| formula | symmetry | case | method | remark | result |
|---|---|---|---|---|---|
| a-In-Ga-O (cation ratio In:Ga = 1:1) | - | Ga atom (neighbours O at 1.83, 1.85, 1.86 and 1.87 Å; nearest metal Ga at 2.94 Å), sample 4, generated by quenching, no defect introduced | DFT-r2SCAN | not checked against measurements; a learned potential made the glass | initial-state gallium 1s core-electron binding energy minus its mean value in the film without defects 0.21 eV |
| alpha-O2Te | P41212 | Cl interstitial (Cl_i) | DFT-HSE06 | a lower state may be missing; the host's gap may be too narrow; this method missed its lab check | E(−/+) - E_VBM 1.43 eV; E_CBM - E(−/+) 2.78 eV |
| a free-standing (111) film of 2 cation layers cut from cubic (fluorite, Fm-3m) CeO2 | - | bare | r2SCAN+rVV10 | not checked against measurements; the k-mesh can miss a band edge | average bulk-based EA of the two surfaces 4.47 eV |
| reaction Al(dmap)(CH3)* → Al(dmap)* + CH3* on Al/Ni-terminated NiAl(110) | - | dmap: 1-dimethylamino-2-propoxide | rev-vdW-DF2 | - | dTS(Al-C), breaking bond 2.70 Å; imaginary frequency of the transition state (magnitude, rigid slab) 94 cm-1; net Bader charge of the adsorbate at the transition state 0.36 e; ZPE difference between transition state and initial state -0.04 eV |
| bare Ru(0001) | - | reaction HfCl4 → HfCl3* + Cl* at a full inhibitor layer of 1,2,4-triazole (bound by triazole → C2H3N3*; 3.8 per nm²), less one molecule per cell,, 1.57 nm² cell | r2SCAN+rVV10 | an unconfirmed saddle; the inhibitors move aside, over an unknown barrier | Bader charge on the reacting Hf atom in the transition state 2.19 e; Bader charge on the reacting Cl atom in the transition state -0.55 e |
| CH3CHOH on Mo(110) with 5.3 preadsorbed Br atoms per nm² | - | surface cell area 1.12 nm² | RPBE//rev-vdW-DF2 | the same calculation in rev-vdW-DF2 missed its lab check on clean surfaces; the layer rearranges into a higher form than its reference, and a lower one may exist | E_f [CH4(g)/H2O(g)/H2(g) reference] 2.97 eV; ΔΔE_ads vs. clean surface (positive = weaker binding) 0.83 eV |
| amorphous InGaZnO4 | - | O atom (bonded to 2 In and 2 Ga; to 2 In and 1 Ga without the defect; 2.24 Å from the defect) at an O vacancy (charge 0; the missing O was bonded to 2 Ga and 1 Zn; nearest metals Ga at 1.6 Å, Zn at 1.6 Å, Ga at 1.7 Å, Zn at 3.1 Å and In at 3.3 Å) | DFT-r2SCAN | such values missed their lab check; a learned potential made the glass | ¹⁷O quadrupole coupling constant (C_Q) 3.67 MHz; quadrupole asymmetry parameter η 0.23 |
| an extra Al atom in porous organosilicate glass (SiCOH) with two methyl groups to three Si | - | mean over cells' lowest sites | HSE06 on r2SCAN geometries | not checked against measurements; the glass is a bond-switching model | E(+/2+) - E_VBM 0.95 eV; E(0/+) - E_VBM 5.24 eV |
| CCHCHO adsorbed on Cu(111) | - | - | RPBE//rev-vdW-DF2 | the same calculation in rev-vdW-DF2 missed its lab check | E_f [CH4(g)/H2O(g)/H2(g) reference] 6.17 eV |
| amorphous Si3N4 with 4.3 NH2 and 4.3 NH per nm² | - | reaction N-H* + Mo(PhEt)2 → N-Mo(PhEt)(PhEt·H)* (Mo(PhEt)2 = bis(ethylbenzene)molybdenum), 1.16 nm² cell, gas at 10 Pa | transition-state theory on optB88-vdW//r2SCAN+rVV10 | r2SCAN+rVV10 missed its lab check on sticking probabilities; a lower path may exist; a structure isn't fully relaxed; crowded by its periodic images; its edge-sharing tetrahedra may be unusually reactive; one patch of a glass that a learned potential made; the product can fall back, so it assumes a further step that takes 1 s; the slab has a lower form; with estimated vibrations | log10 of the net turnover frequency in s⁻¹ at 150 °C, neglecting competing reactions -16.4; log10 of the net turnover frequency in s⁻¹ at 250 °C, neglecting competing reactions -16.2; log10 of the net turnover frequency in s⁻¹ at 350 °C, neglecting competing reactions -16.2; log10 of the net turnover frequency in s⁻¹ at 450 °C, neglecting competing reactions -16.1 |
| (101) surface of α-cristobalite SiO2 with 4.9 F/nm² | - | etch step F2(g) → 2 F (near the surface, with no covalent bond to it), with none of the surface's bonds parted, where F isn't free, but shares its unpaired electron with O, 2.0 Å away (the first reaction of F2 near the Si-O back bond of (*O)SiF3; once the site has reacted with 2 HF), 1.63 nm² surface cell | r2SCAN+rVV10 | this method missed its lab check on barriers; a spin crossing wasn't calculated; another bond may react more easily; its electronic state is in doubt | activation energy Ea, referenced to the adsorbed state 0.97 eV; energy of the transition state relative to the isolated reactants 0.79 eV; reverse activation energy 0.09 eV; overall barrier (largest rise from any state to a later one) 0.97 eV |
| amorphous hydrogenated silicon carbonitride (a-SiCN:H) containing 21 at.% hydrogen (Si46N32C26H28 model) | - | reaction Si-H + HF → Si-F + H2 of one molecule with one Si-H bond, one site selected for low TS energy, d(Si–H) = 1.49 Å, attacked Si with 1 H, 1 N and 2 C neighbors, leaving H with 1 Si | rev-vdW-DF2 on r2SCAN+rVV10 geometries | barely checked against measurements; the glass is a bond-switching model; other bonds change too; this glass's gap and easiest reactions may be those of defects; probably about 0.2 eV too low, to judge by coupled cluster on molecules; the highest of 2 saddles; a higher saddle may lie on the way | saddle-point energy (isolated molecule + pristine glass taken as zero) 0.34 eV; ΔE‡ relative to the molecule's lowest minimum beside the bond 0.63 eV |
| gaseous Co(MeCp)H | - | name: hydrido(methylcyclopentadienyl)cobalt | binary-encounter-Bethe (BEB) theory on Hartree-Fock orbitals with an ωB97M-V threshold | not checked against measurements; its ionization threshold is unsure; Hartree-Fock's electronic state may differ from DFT's | Maxwellian EII rate coefficient at kT_e = 2 eV 6.6e-16 m³/s; Maxwellian EII rate coefficient at kT_e = 3 eV 4.3e-15 m³/s; Maxwellian EII rate coefficient at kT_e = 5 eV 2.4e-14 m³/s; Maxwellian EII rate coefficient at kT_e = 10 eV 1.1e-13 m³/s |
| the reaction cyclo[CH(O)CHCHCHCHCH]* → C6H6* + O* on Ir(111) | - | - | rev-vdW-DF2 | - | dTS(O-C), breaking bond 1.90 Å; imaginary frequency of the transition state (magnitude, rigid slab) 386 cm-1; net Bader charge of the adsorbate at the transition state -0.67 e; ZPE difference between transition state and initial state -0.05 eV |
| gaseous MgS | - | name: magnesium monosulfide | r2SCAN-D4//ωB97X-D3(BJ) | not checked against measurements | vertical ionisation energy (VIE) 7.75 eV; first adiabatic ionization energy 7.65 eV; VEA 2.14 eV; EA_ad 2.21 eV; VDE of the anion 2.22 eV |
| the gas-phase reaction SiBr3N(CH3)2 → CH3NCH2 + SiHBr3 | - | - | PBE0-D3(BJ) | not checked against measurements | molar enthalpy of reaction at 298 K 174.4 kJ mol⁻¹; entropy change of the reaction at 298 K and 1 bar 164 J/(mol K) |
| bond scission of adsorbed MoO(OH)Cl2 that gives MoOCl2* and OH* on Si-terminated MoSi2(112) with the tetragonal crystal structure | - | - | harmonic transition-state theory on RPBE//rev-vdW-DF2 | - | log10 kf(200 °C) in s⁻¹ 12.5; log10 kf(300 °C) in s⁻¹ 12.5; log10 kf(400 °C) in s⁻¹ 12.6; log10 kb (s⁻¹ per site, unit coverages) at 300 °C 4.6 |
| a free-standing (001) film of 5 cation layers cut from monoclinic (P21/c) HfO2 | - | bare | one-shot HSE06 on r2SCAN+rVV10 orbitals and geometries | this method missed its lab check; the k-mesh can miss a band edge | ionization energy from the bulk VBM averaged over both surfaces 8.52 eV |
| bare Si(100), with buckled dimers (p(2×2)) | - | Cl atom (bonded to Si of the surface) of the adsorbed product of the step MoO2Cl2 → MoO2Cl* + Cl*, coverage 0.85 per nm² | HSE06 ΔSCF on r2SCAN+rVV10 geometries | not checked against measurements; the product may have lower forms; less sure, as electrons probably drifted into a level that the hole pulls down | chemical shift ΔEb of the chlorine 2p3/2 binding energy relative to chlorine bonded to molybdenum in MoO2Cl2 vapour -2.65 eV |
| amorphous In-Ga-Zn oxide (In:Ga:Zn = 4:1:1) | - | O atom (bonded to 2 In and 1 Ga; 2.43 Å from the defect) at an O vacancy (charge +2; the missing O was bonded to 3 In and 1 Ga; nearest metals In at 2.2 Å, In at 2.4 Å, Ga at 2.6 Å, In at 2.8 Å and In at 3.8 Å) | HSE06 on r2SCAN geometries | such values missed their lab check; a learned potential made the glass | ¹⁷O quadrupole coupling constant (C_Q) 6.04 MHz |
| the gas-phase dissociation ScHCl2 → ScCl2 + H | - | - | ωB97M-V//ωB97X-D3(BJ) | not checked against measurements | bond dissociation energy D_0 2.97 eV |
| GaN | P63mc | Ga vacancy at the threading screw (c-type) dislocation, Burgers vector [0001], line along [0001], lowest core structure found, one defect per 10.4 Å of line | DFT-r2SCAN | this method missed its lab check in Si | Eb to the dislocation (Eb > 0 attractive), EF − E_VBM = 1.02 eV 6.47 eV; Eb to the dislocation (Eb > 0 attractive), EF − E_VBM = 2.25 eV 4.41 eV |
| polar Pca2₁ ZrO2 containing Sr on 3.12% of cation sites together with compensating O-site vacancies on 1.56% of O sites | - | (001) film, εxx = εyy = +1%, single SQS cell (Zr31SrO63) | DFT-PBEsol | not checked against measurements | ⟨ε^S⟩, static relative permittivity 27.8; static dielectric constant normal to the film at fixed strain 29.4; one third of the trace of the optical dielectric tensor 5.44; κ along the long axis a (static, fixed strain) 23.7; constant-strain static dielectric constant, b-axis component 30.3; static relative permittivity εr along the polar c-axis at constant strain 29.4 |
| NiAs-type AuSn | - | - | PBEsol + Boltzmann transport with electron-phonon scattering | the same calculation in r2SCAN missed its lab check on Hall coefficients for a constant mean free path | ordinary RH at 295 K (H ∥ a, low-field limit, negative if electron-like) -1.50 ×10⁻¹⁰ m³/C; RH (ordinary, B → 0, B ∥ c, T = 295 K, negative if electron-like) -1.65 ×10⁻¹⁰ m³/C; directional mean of the ordinary Hall coefficient for ωcτ ≪ 1 at 295 K (RH < 0 for electrons) -1.55 ×10⁻¹⁰ m³/C; phonon-limited Hall mobility at 295 K from direction-averaged transport coefficients 15 cm2/V·s |
| hexagonal La2O3 | P-3m1 | vacancy of O next to interstitial H, charge -2, spin 3/2, on the O site with 4 La at a mean 2.39 Å, about C3v symmetry, nucleus: O with 4 La at 2.34 to 2.44 Å, 4.62 Å from the atom with the most spin, mean of 3 alike | DD-PBE0 on HSE06 geometries | the ground state is unsure | isotropic part of the ¹⁷O hyperfine tensor -0.55 MHz; anisotropic part b of the ¹⁷O hyperfine interaction (A∥ = a_iso + 2b) -0.59 MHz; quadrupolar coupling constant χ of oxygen-17 -0.63 MHz; spin density integrated over the atom's Voronoi cell 0.030 electrons |
| amorphous 4:2:3 indium-gallium-zinc oxide | - | O atom (bonded to 3 In and 1 Zn; 3.32 Å from the defect) at an O vacancy (charge +2; the missing O was bonded to 3 In; nearest metals In at 2.3 Å, In at 2.4 Å, In at 2.7 Å, Ga at 3.0 Å and Zn at 3.1 Å) | DFT-r2SCAN | such values missed their lab check; a learned potential made the glass; includes a lasting rearrangement of the glass | ¹⁷O quadrupole coupling constant (C_Q) -4.44 MHz; quadrupole asymmetry parameter η 0.57 |
| monoclinic (P21/c) Hf0.5Zr0.5O2 with Cr on 18.8% of the cation sites and compensating vacancies on 4.69% of the O sites | - | stress-free, one quasi-random Hf13Zr13Cr6O61 cell | r2SCAN+rVV10 | not checked against measurements; the atoms moved further after the cell was relaxed, which leaves some stress | one third of the trace of the optical dielectric tensor 4.86 |
| HfCuSiAs | P4/nmm | r2SCAN structure | PBEsol + Boltzmann transport with a constant relaxation time | the same calculation in r2SCAN missed its lab check on Hall coefficients for a constant mean free path; a component's sign depends on the scattering that is assumed; so anisotropic that a polycrystal's value can lie far from the mean | ordinary RH at 295 K (H ∥ a, low-field limit, negative if electron-like) -4.11 ×10⁻¹⁰ m³/C; RH (ordinary, B → 0, B ∥ c, T = 295 K, negative if electron-like) 3.79 ×10⁻¹⁰ m³/C; directional mean of the ordinary Hall coefficient for ωcτ ≪ 1 at 295 K (RH < 0 for electrons) -1.47 ×10⁻¹⁰ m³/C |
| aurostibite (AuSb2) | - | r2SCAN-relaxed structure | r2SCAN+SOC + Boltzmann transport with a constant mean free path | the same calculation in r2SCAN missed its lab check | 295 K Hall concentration (unsigned, from the mean Hall coefficient) 4.37 ×10²² cm⁻³; Hall-effect mobility at 295 K per nm of carrier mean free path 0.814 cm2/V·s |
| amorphous SiBCN with 8% H (modelled as Si28B24N54C8H10) | - | one triplet O2 molecule | transition-state theory on PBE0-D3(BJ) on r2SCAN+rVV10 geometries | not checked against measurements; the glass is a bond-switching model; the search can miss sites where the gas takes an electron or reacts; for the intact gas, which may also react with the glass; may be too low, as a cell with no path isn't counted; uncertain by an order of magnitude or more; a real film may be far more permeable; in some cells another electronic state may be lower, or the gas reacts beyond the saddle, or counted from a lower form of the glass, or the gas is partly an ion, which semilocal DFT favours, or some of the gas's spin passes to the glass | log10 of the permeability coefficient in mol/(m·s·Pa) at infinite dilution and 200 °C, median over 4 simulation cells -28.9; log10 of the permeability coefficient in mol/(m·s·Pa) at infinite dilution and 400 °C, median over 4 simulation cells -24.8 |
| [CeF7]3- in aqueous media | - | capped octahedral, singlet | B3LYP-D4/C-PCM with 12 explicit outer waters | - | average cerium–fluorine bond length 2.242 Å; number of solute–H···OH₂ hydrogen bonds to the outer waters 0.00; number of hydrogen bonds donated to the solute by outer-shell water molecules 12 |
| H-terminated 4H-SiC(000-1) | - | reaction SiH4(g) + H* → SiH3* + H2(g) (exchange with a surface group; the molecule's Si atom gives one of its own H atoms to the leaving group, and takes the surface's) at a surface C atom, 0.98 nm² supercell | r2SCAN+rVV10 | its k-points omit Γ, so the gap may be too wide | slab HOMO energy vs. vacuum before reaction -4.18 eV; lowest unoccupied orbital energy of the unreacted slab on the vacuum scale -0.94 eV; slab HOMO energy vs. vacuum after reaction (any gas-phase product removed) -4.56 eV; lowest unoccupied energy level of the product slab with respect to vacuum, without any gaseous by-product -1.32 eV |